Calculated properties

OH/H-terminated Si(100)-(2×1) (one of each per dimer, all OH on the same side of the dimer row), surface Si atom (bonded to H and 2 Si, and to C of the adsorbate; 1.4 Å below the adsorbate-free surface's top heavy atom) beside reacted benzaldehyde (inserted into a surface Si-Si bond), adsorbed at an areal density of 0.85/nm² / r2SCAN ΔSCF on r2SCAN+rVV10 geometries (remark: its lab check passed, but had no case like this; other products may be lower) / Si 2p3/2 XPS peak position on a binding-energy scale zeroed at the adsorbate-free surface's vacuum level and calibrated with one measured line: 103.93 eV / Si 2p3/2 relative binding energy (substrate line set to zero): 0.36 eV / initial-state contribution to the Si 2p3/2 core-level shift relative to the substrate peak: -0.06 eV / relaxation contribution to the Si 2p3/2 chemical shift with respect to the substrate peak: 0.42 eV
bare Pnma-NiSi(010) (shortest cell edge along b), surface Si atom (bonded to 4 Ni and Si, and to W of the adsorbate; 0.1 Å above the adsorbate-free surface's top heavy atom) beside reacted WF6 (split into F5W (on Si) and F (on Si)), adsorbed at an areal density of 0.89/nm² / RPBE ΔSCF on r2SCAN+rVV10 geometries (remark: its lab check passed, but had no case like this; the thin slab distorts; the surface is metastable, as it has a lower form; other products may be lower) / Si 2p3/2 core-level binding energy relative to EF (calibrated against one experimental peak): 99.03 eV / Si 2p3/2 relative binding energy (substrate line set to zero): -0.65 eV
amorphous SiO2 surface with OH at an areal density of 4.1 nm⁻², Si atom (in Cl5Si2; bonded to 3 Cl and Si) of the adsorbed product of the step O-H* + Si2Cl6 → O-Si(SiCl3)Cl2* + HCl (SiCl3 = trichlorosilyl), adsorbed at an areal density of 0.69/nm² / PBEsol ΔSCF on r2SCAN+rVV10 geometries (remark: its lab check passed, but had no case like this; one small patch, and a learned potential made the glass; the surface is metastable, as it has a lower form; the product may have lower forms) / Si 2p3/2 XPS peak position on a binding-energy scale zeroed at the adsorbate-free surface's vacuum level and calibrated with one measured line: 108.49 eV / Si 2p3/2 relative binding energy (substrate line set to zero): -0.10 eV
clean (0001) surface of β-Si3N4, surface Si atom (bonded to 3 N, and to C of the adsorbate; 0.3 Å below the adsorbate-free surface's top heavy atom) beside reacted acetylacetone (enol) (split into C5H7O2 (on N and Si) and H (on N)), adsorbed at an areal density of 0.67/nm² / HSE06 ΔSCF on r2SCAN+rVV10 geometries (remark: its lab check passed, but had no case like this; the surface is metastable, as it has a lower form; other products may be lower) / Si 2p3/2 XPS peak position on a binding-energy scale zeroed at the adsorbate-free surface's vacuum level and calibrated with one measured line: 107.01 eV / Si 2p3/2 relative binding energy (substrate line set to zero): 0.20 eV
clean CoSi2(111) with the surface stacking sequence Si/Co/Si, surface Si atom (bonded to 3 Co and 2 Si, and to Cl and Hf of the adsorbate; level with the adsorbate-free surface's top heavy atom; one of 2 alike) beside intact adsorbed HfCl4, adsorbed at an areal density of 0.91/nm² / PBEsol ΔSCF on r2SCAN+rVV10 geometries (remark: its lab check passed, but had no case like this; at best metastable, as a reacted form is lower) / Si 2p3/2 core-level binding energy relative to EF (calibrated against one experimental peak): 99.60 eV / Si 2p3/2 relative binding energy (substrate line set to zero): 0.03 eV